Calculated properties

rock salt-type AlN:Ca,Hf (12.5% Ca, 12.5% Hf, relative to all cations), stress-free, one quasi-random Al36Ca6Hf6N48 cell
functional: HSE06 on r2SCAN+rVV10 geometries
remark: the same calculation in r2SCAN+rVV10 missed its lab check
total energy difference with respect to the wurtzite phase: 248.7 meV per formula unit

gaseous (cyclopentadienyl)tris(dimethylamido)zirconium (ZrCp(NMe2)3), C atom (bonded to 3 H and N; one of 6 alike), isolated molecule
functional: r2SCAN+rVV10
smallest bonded C–H distance: 1.09 Å
longest C–H bond length: 1.10 Å
internuclear distance of the carbon-nitrogen bond: 1.45 Å

amorphous InGaZnO4, O atom (neighbours Zn at 1.90 Å (which has 3 O), Zn at 2.00 Å (4 O), In at 2.17 Å (5 O); 2.03 Å from the defect) at an O vacancy (charge +2; the missing O was bonded to 1 In and 3 Zn; nearest metals Zn at 2.2 Å, In at 2.2 Å, Zn at 2.4 Å, Zn at 2.5 Å and Zn at 3.3 Å), 1 eV broadening, energy scale calibrated to ZnO's measured peak
functional: r2SCAN with a full core hole
remark: not checked against measurements; a learned potential made the glass
O K-edge XAS peak cross-section (1st of 3 peaks): 1.27 Mb
O K-edge XAS peak cross-section (peak 2 of 3): 0.71 Mb
peak absorption cross section σ$_{peak}$ at the oxygen K edge (3rd peak out of 3): 0.38 Mb

Si(100)-(2×1):Br with one Br per dimer Si atom, one impact of a neutral 25 eV Ar atom, incident along the normal, on a line that passes 0.93 Å from Br 2.1 Å above the top and 0.70 Å from Si at the top, slab at 0 K
functional: r2SCAN+rVV10 on r2SCAN geometries
remark: not checked against measurements; one trajectory, not a mean
E$_{final}$ − E$_{initial}$ (relaxed slab + outgoing species at rest vs. untouched slab + free projectile): 5.97 eV

Zn solute at the fcc Cu Σ5 (001) twist grain boundary, most stable site, one solute atom per 0.64 nm²
functional: DFT (r2SCAN)
distance from the Zn solute to the nearest Cu atom: 2.62 Å
Bader charge of the Zn solute: 0.27 e
volume of the Voronoi polyhedron around the Zn solute: 13.2 Å³

TiN [Fm-3m], free-standing 1.83 nm thick (111) film, 15 atomic layers, both faces Ti-terminated, 300 K, current along [1-21]
functional: PBEsol on rescaled r2SCAN geometries
remark: not checked against measurements
ballistic conductance per unit width for a Fermi level shift of -0.2 eV: 15.2 G₀/nm
ballistic conductance per unit width for a Fermi level shift of -0.1 eV: 14.8 G₀/nm
ballistic conductance per unit width for a Fermi level shift of +0.1 eV: 16.0 G₀/nm
ballistic conductance per unit width for a Fermi level shift of +0.2 eV: 16.2 G₀/nm

Sb on the Si site at the (112)[1$\bar{1}$0] symmetric tilt grain boundary in C11b WSi$_{2}$, one solute atom per 0.82 nm²
functional: DFT (r2SCAN)
remark: not checked against measurements; the solute relaxes over 1 Å off that site
ΔE$_{seg}$ for the lowest-energy segregation site, bulk WSi$_{2}$ substitutional reference (negative = attractive): -1.06 eV

CoCp2 adsorbed on bare α-Al2O3(0001), coverage 0.73 per nm², intact
functional: HSE06-D3//r2SCAN+rVV10
remark: not checked against measurements; partly dissociated, with a bond stretched by over 18%; a dense layer's value rather than a lone molecule's
E$_{ad}$ (negative values indicate attraction to the surface): -1.97 eV

oxygen vacancy near the a-Al$_{2}$O$_{3}$/a-InGaZn$_{4}$O$_{7}$ interface, 6.7 Å into the amorphous InGaZn4O7 from interface 2, total charge 0, reaction: the O vacancy + H2 → 2 H on its cations
functional: HSE06 + transition-state theory with a kT/h prefactor
remark: one path at one site in one model; not checked against measurements
decadic logarithm of the forward rate constant in 1/s, corrected for zero-point energy, at 125 °C: 4.3
decadic logarithm of the forward rate constant in 1/s, corrected for zero-point energy, at 400 °C: 8.1

tetragonal (P42/nmc) HfO2 with Si on 3.12% of the cation sites and uncompensated vacancies on 1.56% of the O sites, stress-free, one quasi-random Hf31SiO63 cell
functional: DFT-LDA
remark: the same calculation in r2SCAN+rVV10 missed its lab check
relative energy (polar Pca2_1 phase = 0): 33.2 meV per formula unit

slab model of the monoclinic ZrO$_{2}$ ($\bar{1}$11) surface (P21/c, free-standing, 3 cation layers), in-plane lattice relaxed, with areas as cut, bare
functional: HSE06 on r2SCAN+rVV10 geometries
remark: this method missed its lab check; the k-mesh can miss a band edge
ionisation potential from the bulk valence band maximum averaged over the two faces: 7.85 eV

the reaction CH2C(O)CHC(CH2)O* + O* → CH2C(O)CHC(CH)O* + OH* on Rh(211)
functional: harmonic transition-state theory on RPBE//rev-vdW-DF2
log10 of the forward reaction rate per site in s⁻¹ at unit coverages and 200 °C: -2.0
log10 of the forward reaction rate per site in s⁻¹ at unit coverages and 300 °C: 0.6
log10 of the forward reaction rate per site in s⁻¹ at unit coverages and 400 °C: 2.4
log10 of the reverse reaction rate per site in s⁻¹ at unit coverages and 300 °C: 0.2

single O$_{2}$ molecule in an interstitial position in amorphous 2:1 Ga-Zn oxide, at a site beside a void where it rests at charge 0 as a triplet O2 molecule, with O bonded to Zn at 2.34 Å, and O bonded to no metal, Fermi level at the conduction band minimum, against O2 gas
functional: DD-PBE0
remark: a learned potential made the glass; not checked against measurements, and a related check on crystals missed; without dispersion; one site in one model; includes a lasting rearrangement of the glass
energy required to form the defect in charge state 0: 1.14 eV

the second intermediate in the aqueous cleavage of the Ti-O bond of Ti(OH)3-OTi(OH)3 (a cluster model of TiO2) by HF2⁻ with NH4⁺, 3 further explicit waters, etchant at 1 mol/L, its parts already together, a path on which the metal first binds the new group; at this point: with the bond whole and a new group other than water on the metal
functional: B3LYP-D4/C-PCM
interatomic distance r(Ti-O) for the bond to the departing group: 1.944 Å

amorphous SiO$_{2}$ surface with an OH density of 4.1 nm⁻², reaction [C4H10O3P]* + Ru(dmbd)(CO)3 → [C4H10O3P]Ru(dmbd)(CO)2* + CO (Ru(dmbd)(CO)3 = tricarbonyl(2,3-dimethylbutadiene)ruthenium) at a full inhibitor layer of butylphosphonic acid (bound by BuPO3H2 + OH* → PC4H10O3* + H2O; 3.4 per nm²), 1.45 nm² cell, gas at 10 Pa
functional: transition-state theory on optB88-vdW//r2SCAN+rVV10
remark: not checked against measurements; an unconfirmed saddle; one patch of a glass that a learned potential made; the slab has a lower form; with estimated vibrations
log10(net TOF / s⁻¹) at 150 °C, without competing reactions: -8.1
log10(net TOF / s⁻¹) at 250 °C, without competing reactions: -6.8
log10(net TOF / s⁻¹) at 350 °C, without competing reactions: -5.8

amorphous ternary oxide containing indium and gallium in a mole ratio of 1 to 5, O vacancy (charge +1; the missing O was bonded to 3 Ga; nearest metals Ga at 1.8 Å, Ga at 2.2 Å, Ga at 2.4 Å, Ga at 3.4 Å and Ga at 3.5 Å)
functional: hybrid DFT (HSE06)
remark: not checked against measurements; a learned potential made the glass
excess energy over the mean of the next higher and next lower charge states (positive means never the ground state): 1.55 eV

gaseous ScCl2(OMe), name: dichloro(methoxo)scandium
functional: B2GP-PLYP-D3(BJ)//ωB97X-D3(BJ)
remark: not checked against measurements
VIE: 11.00 eV
adiabatic ionization potential: 10.21 eV
vertical first electron affinity: 0.90 eV
adiabatic electron affinity (EA_a): 1.12 eV
anion vertical detachment energy: 1.35 eV

alpha-molybdenum disilicide
functional: r2SCAN + Boltzmann transport with electron-phonon scattering
remark: this method missed its lab check on Hall coefficients for a constant mean free path
ordinary R$_{H}$ (B ∥ a, B → 0, 295 K): -4.78 ×10⁻¹⁰ m³/C
295 K low-field ordinary Hall coefficient (B along c, electrons negative, holes positive): 59.0 ×10⁻¹⁰ m³/C
ordinary Hall coefficient R$_{0}$ in the weak-field limit at 295 K, averaged over directions (negative for electron-like carriers): 16.5 ×10⁻¹⁰ m³/C
295 K Hall mobility calculated from directional means (phonon scattering only): 110 cm²/(V s)

surface reaction CHCH(O)CHC(ads) + O(ads) → CCHCH(C)O(ads) + OH(ads) on Ir(111)
functional: RPBE//rev-vdW-DF2
remark: not checked against measurements
reaction energy with each species adsorbed separately: 0.24 eV

hydroxylated m-HfO$_{2}$($\bar{1}$11) with 2.3 terminal and 2.3 bridging OH groups per nm², reaction O-H* + O-HfI3* → (O)2HfI2* + HI (later ligand exchange; following O-H* + HfI4 → O-HfI3* + HI; the grafted Hf is bonded to two O and one OH of the surface), 1.31 nm² cell
functional: r2SCAN+rVV10
remark: not checked against measurements
reaction energy to the separated products: 1.94 eV
E$_{rxn}$ to the isolated products, best site sampled: 1.83 eV
pre-desorption reaction energy (to adsorbed products): 1.09 eV
energy cost of desorbing the gaseous product from the surface: 0.85 eV

W adatom on free-standing monolayer 2H-MoTe$_{2}$
functional: r2SCAN+rVV10 + SOC
remark: the same atoms are lower as another defect; such values missed their lab check
(1+/0) defect level above the top of the valence band: 0.17 eV
(1+/0) defect level below the bottom of the conduction band: 0.87 eV
(+1/0) charge transition level relative to the vacuum level: -4.78 eV
(0/1-) defect level above the top of the valence band: 1.28 eV
(0/1-) defect level below the bottom of the conduction band: -0.24 eV
(0/-1) charge transition level relative to the vacuum level: -3.67 eV

single Pd atom on freestanding h-BN monolayer with a 21.8° tilt grain boundary of pentagon-heptagon (5-7) pairs containing B-B bonds, where it lands from above, in a periodic sheet of 96 atoms
functional: r2SCAN+rVV10
remark: the cell has a second, opposite boundary
highest occupied eigenvalue aligned to the electrostatic vacuum potential on the atom's side: -4.59 eV
E$_{LUMO}$ vs. vacuum level on the side with the atom: -2.61 eV

MFM capacitor at V = 0 (film: Pca21 Hf$_{0.5}$Zr$_{0.5}$O$_{2}$ (001), both electrodes: W (110)), 8 cation planes thick, ordered alloy, bcc W strained to fit the film, abrupt single-domain model, polarization counted from cubic fluorite, with 1/6 O added for each outermost cation at its top interface
functional: LDA on r2SCAN+rVV10 geometries
remark: not checked against measurements
Δ[(φ$_{n}$,top + φ$_{n}$,bottom)/2] between polarization states (up − down): 0.00 eV
areal energy difference ΔE/A (polarised up minus polarised down): -0.08 J/m^2

γ-indium monoselenide, Ta at an interstitial site
functional: hybrid DFT (HSE06)
remark: a lower state may be missing; spin-orbit coupling matters here, and is left out; less sure for a partly filled d or f shell; this method missed its lab check
(2+/1-) defect level above the top of the valence band: 1.00 eV
(2+/1-) defect level below the bottom of the conduction band: 0.15 eV

Al(CH3)Cl2* → AlCl2* + CH3* on Al/Rh-terminated RhAl(110)
functional: RPBE//rev-vdW-DF2
remark: this method puts whole depositions too far uphill
reaction energy with each species adsorbed separately: 0.04 eV

Si$_{0.75}$Ge$_{0.25}$(001) 2×1 surface with spectator H adatoms away from the reaction site, its in-plane lattice fixed to that of Si (−1.0% strain), reaction Cl* + H* → HCl(g) (recombinative desorption) at the two atoms of one dimer (Si-Cl and Si-H), 2.36 nm² cell
functional: r2SCAN+rVV10
remark: one random arrangement of the alloy; the saddle may be that of another motion
ZPE correction to E$_{a}$: -0.05 eV

the aqueous cleavage of the Si-Si bond of Si(SiH3)F2-SiH3 (a cluster model of silicon) by HF, 1 further explicit water, etchant at 1 mol/L, direct path with no adduct
functional: ωB97M-V/C-PCM//B3LYP-D4
remark: this method missed its lab check; the change with temperature is unreliable
log10 of the pseudo-first-order Eyring rate constant per bond in s⁻¹ at 80 °C and 1 mol/L etchant: -8.6

decomposition of surface-bound CH$_{2}$C(CH)CH$_{2}$ to surface-bound CH$_{2}$C(C)CH$_{2}$ and hydrogen adatom on Ru(10$\bar{1}$5)
functional: optB88-vdW//rev-vdW-DF2
remark: not checked against measurements
reaction energy with each species adsorbed separately: -0.80 eV

stack of α-In2Se3-type In2S3 (fourfold side down), α-In2Se3-type In2S3 (fourfold side down) and α-In2Se3-type In2S3 (fourfold side up) (bottom to top) in AbBcA BaAcB AcBbA stacking, sites lettered from the bottom, anions in capitals
functional: rev-vdW-DF2
remark: not checked against measurements; rough, as the gap is nearly or fully closed
interlayer spacing between layers 1 and 2 from the bottom (nearest atomic planes): 2.927 Å
interlayer spacing between layers 2 and 3 from the bottom (nearest atomic planes): 2.810 Å

amorphous multicomponent oxide with In, Ga and Zn cations in a mole ratio of 1:1:2, O atom (of a hydroxyl; neighbours Zn at 1.97 Å (which has 4 O), Zn at 2.05 Å (4 O), In at 2.31 Å (5 O); H at 0.986 Å; 0.99 Å from the defect) at interstitial H (charge -1; as a hydroxyl; nearest metals Zn at 2.4 Å, Zn at 2.4 Å, Zn at 2.5 Å, Ga at 2.8 Å and In at 3.0 Å)
functional: HSE06 ΔSCF on r2SCAN geometries
remark: a learned potential made the glass; it may ionize in a larger cell; metals trap two of the electrons, and in HSE06 such forms are almost never as stable as charge +1; without the cell's charged background, about 0.2 eV higher per unit of positive charge
O 1s chemical shift in binding energy, referenced to the average of all O sites in the defect-free film: 0.97 eV

tetragonal (P42/nmc) phase of Hf$_{0.5}$Zr$_{0.5}$O$_{2}$ doped with Gd on 6.25% of cation sites, with 1.56% of the O sites vacant for charge compensation, clamped to the polar phase's (001) plane at -2% biaxial strain, in its own lowest orientation, one quasi-random Hf15Zr15Gd2O63 cell
functional: DFT (PBEsol)
remark: the same calculation in r2SCAN+rVV10 missed its lab check
mean static relative permittivity at constant strain: 41.1
mechanically clamped static dielectric constant in the film's thickness direction, with the fourfold axis in that direction: 22.7
ε$_{min}$^S (static, smallest principal value): 22.6
median principal value of the static relative permittivity tensor, constant strain: 45.2
largest principal static dielectric constant at fixed strain: 55.4

2H-tungsten diselenide, complex formed by O on the Se site and a vacancy on the Se sublattice, 2H polytype, at the measured lattice, charge 0, atom: Se with 3 W at 2.52 to 2.56 Å and 1 O at 3.21 Å, 3.2 Å from the defect
functional: HSE06 ΔSCF on r2SCAN geometries
remark: such values missed their lab check, which had only other elements
Se 3d core-level shift relative to the perfect crystal: 0.05 eV